Computed values

[PBEsol on HSE06 geometries] alpha-quartz germanium dioxide, Mg dopant on a Ge site, charge +1, spin 3/2, about C2 symmetry, nucleus: Ge with 4 O at 1.73 to 1.75 Å, 4.03 Å from the atom with the most spin, mean of 2 alike (remark: a lower, rearranged state exists; the ground state is unsure; the isotropic part lacks core polarization): a_iso(⁷³Ge) = 4.47 MHz, ⁷³Ge dipolar hyperfine constant T (A∥ = a_iso + 2T) = 0.01 MHz
[HSE06] zinc-blende SiGe [F-43m], Sb dopant on a Si site paired with a P dopant on a Ge site, an ordered alloy, charge +1, spin 1/2, about C3v symmetry, nucleus: Ge with 3 Si at 2.38 to 2.39 Å and 1 Sb at 2.61 Å, 4.43 Å from the atom with the most spin, mean of 3 alike (remark: the isotropic part lacks core polarization): a_iso(⁷³Ge) = -2.39 MHz, ⁷³Ge dipolar hyperfine constant T (A∥ = a_iso + 2T) = -1.73 MHz